SnGeS₃Se [Ima2] by PBE0 -> calculated band gap 1.60 eV
cubic LaAlO3 [Pm-3m], +2% biaxial strain in the (111) plane, other dimensions held by DFT-PBE -> calculated band gap 3.22 eV; vs experiment: unstrained LaAlO3 (amorphous): band gap 5.6 eV
LiCrNbO₄ [Imma] by optB88-vdW -> calculated band gap 0.00 eV
TaNb5Mo6Al4 [C2], -1.2% biaxial strain in the (001) plane by vdW-DF -> calculated band gap 0.00 eV
InBPAs [R3m], under 2.5 GPa by DFT-PBE -> calculated band gap 0.00 eV
Fe₃Pb [Fm-3m] by RPBE -> calculated band gap 0.00 eV
Pb4Zr2Sb2O13 [Imm2] by HSE06@PBE -> calculated band gap 2.54 eV
CaAl₂ZrO₆ [R32] by DFT (LDA) -> calculated band gap 3.61 eV